Calculated properties

When ordered Ta3Ge0.5Si0.5 [Pm-3, cubic] ((001) biaxial strain, ε_∥ = +2%, ε_⊥ = 0) is calculated with DFT (LDA), the N(E) within ~0.2 eV of E_F is 1.094 states/eV per atom. When cubic Cu2Te (under 3 GPa) is calculated with DFT (LDA) (remark: doubtful), the N(E) within ~0.2 eV of E_F is 0.059 states/eV per atom. We ran DFT-PBE on intermetallic AuZn2Sn2 [Ccc2, orthorhombic] (+0.75% [010] uniaxial strain) and found that its N(E) within ~0.2 eV of E_F is 0.393 states/eV per atom and its uniaxial stress (tension positive) is 0.350 GPa. When CuSe (copper selenide) [P4/nmm, tetragonal] (-0.8% [110] uniaxial strain) is calculated with DFT (LDA), the N(E) within ~0.2 eV of E_F is 0.667 states/eV per atom and the ⟨v_F⟩ is 4.796 10⁵ m/s. When Ti5AlI2 [I4/mmm] (-1% uniaxial strain along [001]) is calculated with PBE+D3(BJ) (remark: doubtful: the average over energy may be far from the value at the Fermi level itself, and can even change the other way), the N(E) within ~0.2 eV of E_F is 1.018 states/eV per atom. When intermetallic Fe2RhCo [Cmmm, orthorhombic] ((100) biaxial strain, ε = +1%) is calculated with PW91, the N(E) within ~0.2 eV of E_F is 0.897 states/eV per atom, the spin polarization near E_F is -62.24 % and the maximum atom-resolved spin moment is 2.940 Bohr magnetons. We ran DFT (LDA) on ReSe3TeW [P3m1, trigonal] and found that its N(E) within ~0.2 eV of E_F is 0.576 states/eV per atom and its maximum atom-resolved spin moment is 0.003 Bohr magnetons. When TaAg3 [Pm-3m] (-3% uniaxial strain along [111]) is calculated with LAK, the N(E) within ~0.2 eV of E_F is 1.601 states/eV per atom. We ran rev-vdW-DF2 on intermetallic Ir3Al [Pm-3m, cubic] (lattice parameters set to Ir3In values) and found that its N(E) within ~0.2 eV of E_F is 1.178 states/eV per atom and its ⟨v_F⟩ is 2.980 10⁵ m/s. We ran DFT-PBE on HfSi2CGe2 [P3m1] (remark: doubtful: the cells may differ in a second way, such as a distortion that only some of them made, so their differences needn't come from the stated change) and found that its N(E) within ~0.2 eV of E_F is 0.411 states/eV per atom. When ordered In0.5Al0.5P0.5Sb0.5 [R3m, rhombohedral] is calculated with DFT (LDA), the N(E) within ~0.2 eV of E_F is 0.072 states/eV per atom. When Au [Im-3m, cubic] is calculated with DFT-PBE (remark: doubtful), the N(E) within ~0.2 eV of E_F is 0.292 states/eV per atom. We ran DFT-PBE on C2Ge2Pb3Sn [Pmm2, orthorhombic] and found that its N(E) within ~0.2 eV of E_F is 0.303 states/eV per atom. When BaPtSi3 (barium platinum silicide) [I4mm, tetragonal] (-0.5% [001] uniaxial strain) is calculated with RPBE, the N(E) within ~0.2 eV of E_F is 0.364 states/eV per atom, the elastic strain energy is 0.197 meV per atom and the uniaxial stress (tension positive) is -0.540 GPa. When hcp Li (+2% axial strain along [11-20] at fixed cross-section) is calculated with DFT-PBEsol, the N(E) within ~0.2 eV of E_F is 0.495 states/eV per atom and the ⟨v_F⟩ is 7.636 10⁵ m/s. When B3N4Sb [Imm2, orthorhombic] is calculated with r2SCAN+D3(BJ), the N(E) within ~0.2 eV of E_F is 0.204 states/eV per atom. When Ge2SiTa [P3m1, trigonal] is calculated with DFT-PBE, the N(E) within ~0.2 eV of E_F is 0.704 states/eV per atom and the ⟨v_F⟩ is 2.529 10⁵ m/s. We ran DFT (LDA) on InLiO [P4/mmm] (-2.25% biaxial strain in the (001) plane, other dimensions held) and found that its N(E) within ~0.2 eV of E_F is 0.134 states/eV per atom, its elastic strain energy is 7.809 meV per atom and its ⟨σ_∥⟩ (tension positive) is -4.800 GPa. We ran DFT (LDA) on bcc In and found that its N(E) within ~0.2 eV of E_F is 0.441 states/eV per atom, its ⟨v_F⟩ is 15.53 10⁵ m/s, its second-order elastic constant C11 is 47.92 GPa, its second-order elastic constant C12 is 50.35 GPa and its second-order elastic constant C44 is 11.36 GPa. When Ti3PtSi4 (titanium platinum silicide) [Pm, monoclinic] (-4.5% axial strain along [001] at fixed cross-section) is calculated with DFT-PBE, the N(E) within ~0.2 eV of E_F is 0.611 states/eV per atom. When LiSbS2 [Pmmm] (at 4 GPa) is calculated with DFT (LDA), the N(E) within ~0.2 eV of E_F is 0.363 states/eV per atom and the ⟨v_F⟩ is 5.415 10⁵ m/s. We ran DFT-PBEsol on TiNiSi4 [R-3m] (-0.5% uniaxial strain along [11-20]) and found that its N(E) within ~0.2 eV of E_F is 0.341 states/eV per atom, its elastic strain energy is 0.176 meV per atom and its uniaxial stress (tension positive) is -0.784 GPa. When Ga4P3 [R-3m] is calculated with optB88-vdW (remark: doubtful), the N(E) within ~0.2 eV of E_F is 0.320 states/eV per atom. We ran PW91 on intermetallic CaZn2Cu3 [Cmmm, orthorhombic] (remark: doubtful: the k-mesh, or the interpolation on it, may be too coarse) and found that its N(E) within ~0.2 eV of E_F is 0.453 states/eV per atom.